First-principles data

Compound  Space group  Functional  Result
orthorhombic Fe₂Ni₄N  Cmmm  r2SCAN  ρ 8.05 g/cm^3; formation energy with respect to competing phases 146 meV/atom; cohesive energy per atom 4.66 eV per atom; DOS at E_F 0.62 per eV per atom
trigonal MgPNS₂  P-3  r²SCAN+rVV10  ρ 2.53 g/cm^3; formation energy with respect to competing phases 224 meV/atom; cohesive energy per atom 4.02 eV per atom
monoclinic NdPd₃H₄  C2  r²SCAN+rVV10  ρ 9.00 g/cm^3; formation energy with respect to competing phases 14 meV/atom; DOS at E_F 0.12 per eV per atom
U2Re3Si  P63/mmc  r2SCAN  ρ 16.91 g/cm^3; cohesive energy per atom 6.60 eV per atom; DOS at E_F 0.954 per eV per atom